transition-state theory on rev-vdW-DF2//r2SCAN+rVV10 run on Si(111) with a single hydrogen atom chemisorbed on each first-layer silicon atom, etch step (*Si)GeH2(OH) + H2O(g) → *SiH + GeH2(OH)2(g) (H2O breaking the last Ge-Si back bond), 1.15 nm² cell (remark: r2SCAN+rVV10 missed its lab check on barriers; the reference surface relaxed to a lower form) finished: log10 of the reaction rate per free site in s⁻¹ from the gas phase at 1 Torr and 25 °C = -21.0, log10 of the reaction rate per free site in s⁻¹ from the gas phase at 1 Torr and 250 °C = -11.0, log10 of the reaction rate per free site in s⁻¹ from the gas phase at 1 Torr and 600 °C = -5.6, log10(k/s⁻¹) for barrier crossing from the adsorbed state at 25 °C = -16.6, log10(k/s⁻¹) for barrier crossing from the adsorbed state at 250 °C = -4.6, log10(k/s⁻¹) for barrier crossing from the adsorbed state at 600 °C = 1.7